Simulation summary

r2SCAN+rVV10 shifted to the HSE06 gap gives CaSc₂Te₄ (Cmcm) a refractive index at 589 nm (along a) of 4.07, a refractive index at 589 nm (along b) of 3.76 and a refractive index at 589 nm (along c) of 3.90.
r2SCAN shifted to the HSE06 gap gives calcite-type GaBO3 (R-3c) a refractive index at 589 nm (across c) of 1.84 and a refractive index at 589 nm (along c) of 1.76.
r2SCAN+rVV10 shifted to the HSE06 gap predicts that CsTlBr₄ (P2₁2₁2₁) has a refractive index at 589 nm (along a) of 2.06, a refractive index at 589 nm (along b) of 2.05 and a refractive index at 589 nm (along c) of 2.08.
r2SCAN+U shifted to the HSE06 gap gives ZnMnP₂O₇ (P1̄) a refractive index at 589 nm (at 37° from c) of 1.70, a refractive index at 589 nm (at 51° from a) of 1.72 and a refractive index at 589 nm (at 44° from b) of 1.72.
r2SCAN+rVV10 shifted to the HSE06 gap predicts that ZrSe2I2 (C2/m) has a refractive index at 589 nm (perpendicular to the ab plane) of 2.70, a refractive index at 589 nm (along a) of 2.97 and a refractive index at 589 nm (along b) of 3.46.
r2SCAN+U+rVV10 shifted to the HSE06 gap predicts that CrNp₂Cl₈ (C2/m) has a refractive index at 589 nm (at 27° from c) of 1.85, a refractive index at 589 nm (at 32° from a) of 1.94 and a refractive index at 589 nm (along b) of 2.03.
r2SCAN+U shifted to the HSE06 gap predicts that MnW₃(PO₄)₆ (R3) has a refractive index at 589 nm (across c) of 1.55 and a refractive index at 589 nm (along c) of 1.64.
r2SCAN+rVV10 shifted to the HSE06 gap predicts that NbSeS (R3m) has a refractive index at 589 nm (across c) of 3.11 and a refractive index at 589 nm (along c) of 2.78.
r2SCAN shifted to the HSE06 gap predicts that BiZr3F15 (P-1) has a refractive index at 589 nm (at 40° from b) of 1.62, a refractive index at 589 nm (at 20° from a) of 1.63 and a refractive index at 589 nm (at 58° from b) of 1.64.
r2SCAN+U+rVV10 shifted to the HSE06 gap predicts that FrBiMnCl₆ (P312) has a refractive index at 589 nm (across c) of 1.83 and a refractive index at 589 nm (along c) of 1.80.
r2SCAN shifted to the HSE06 gap predicts that Ca₂MgAsP (Cmc2₁) has a refractive index at 589 nm (along a) of 3.07, a refractive index at 589 nm (along b) of 3.07 and a refractive index at 589 nm (along c) of 3.04.
r2SCAN shifted to the HSE06 gap gives RaNpO₃ (Imma) a refractive index at 589 nm (along a) of 2.06, a refractive index at 589 nm (along b) of 2.06 and a refractive index at 589 nm (along c) of 2.07.
r2SCAN+rVV10 shifted to the HSE06 gap predicts that C3H7N4Cl (C2/c) has a refractive index at 589 nm (at 39° from c) of 1.59, a refractive index at 589 nm (along b) of 1.79 and a refractive index at 589 nm (at 47° from a) of 1.82.
r2SCAN shifted to the HSE06 gap predicts that CuMgP₄O₁₂ (C2/c) has a refractive index at 589 nm (at 56° from a) of 1.58, a refractive index at 589 nm (along b) of 1.58 and a refractive index at 589 nm (at 27° from c) of 1.61.
r2SCAN shifted to the HSE06 gap predicts that Tb₄Si₃S₁₂ (P2₁/c) has a refractive index at 589 nm (along b) of 2.41, a refractive index at 589 nm (at 44° from a) of 2.42 and a refractive index at 589 nm (at 23° from c) of 2.45.
r2SCAN shifted to the HSE06 gap gives Rb₃KTl₂F₆ (C2/m) a refractive index at 589 nm (perpendicular to the ab plane) of 1.66, a refractive index at 589 nm (along a) of 1.67 and a refractive index at 589 nm (along b) of 1.67.